Computed values

* monoclinic Br4Cl2Cs3Rb3 (space group C2): PBEsol (remark: doubtful) hole effective mass (harmonic mean over directions) 1.720 m₀
* orthorhombic Br3ClF4KRb3 (space group Amm2): r2SCAN (remark: doubtful) hole effective mass (harmonic mean over directions) 2.304 m₀